Task: estimate the r2SCAN result for Cl on O's site in ferroelectric LiTaO3 in R3c.
Answer: d_min(Cl–Li), q = +1 2.20 Å, Cl displacement from the ideal lattice site, charge state +1 0.35 Å, d_min(Cl–Li), q = 0 2.19 Å and Cl displacement from the ideal lattice site, charge state 0 0.37 Å